Simulation summary

[PBE] orthorhombic Ti3VSi4 (Pmmm): longest V–neighbour distance in the first coordination sphere = 2.828 angstrom
[r2SCAN] trigonal ScGe2InTe5 (P3m1) (remark: doubtful): density of states N(E) averaged over approximately EF ± 0.2 eV = 0.104 states/eV per atom
[PBE+D3(BJ)] monoclinic BiSbTe3 (C2/m), C2/m ordering, 67% unlike pairs: mass density = 7.314 g/cm³, avg. NN distance rNN = 3.043 angstrom, a-axis length = 20.16 angstrom, b-axis lattice constant = 4.320 angstrom, c = 7.496 angstrom, conventional unit-cell parameter β = 97.03 °
[HSE06@PBE] orthorhombic InGaAl4P6 (C222), ε_[010] = -0.75%, uniaxial: theoretical E_gap = 2.28 eV
[PBEsol] CrFeCo4Ge2 (R-3m), +2% biaxial strain in the (0001) plane: a-axis length = 4.086 angstrom, c = 19.38 angstrom, mass density = 8.692 g/cm³, avg. NN distance rNN = 2.412 angstrom, shortest center-to-vertex distance in the Ge coordination polyhedron = 2.411 angstrom, longest Ge–neighbour distance in the first coordination sphere = 2.886 angstrom
[MACE-MPA-0 (machine-learned potential)] tetragonal Ba2RuSnO6 (P4/mmm): bulk modulus = 142 GPa
[r2SCAN] monoclinic In5Ga3Te8 (C2) (remark: doubtful: the cell may not be fully relaxed): longest Te–neighbour distance in the first coordination sphere = 3.247 angstrom
[PBEsol+U] EuPbS2 (R-3m), -4.5% biaxial strain in the (0001) plane: maximum site-projected spin moment = 6.840 μ_B